DFT results

- monoclinic HfO2 (space group P21/c), Ba on Hf's site next to F on O's site, charge 0, spin 1/2, on the O site with 3 Hf at a mean 2.08 Å, about C1 symmetry, nucleus: Ba with 1 F at 2.40 Å and 7 O at 2.40 to 3.25 Å, part of the defect, 4.43 Å from the atom with the most spin: PBEsol on HSE06 geometries (remark: this charge is never the stable one; the isotropic part lacks core polarization) isotropic ¹³⁷Ba hyperfine coupling a 75.8 MHz, axial ¹³⁷Ba hyperfine coupling b (A∥ = a + 2b) 33.0 MHz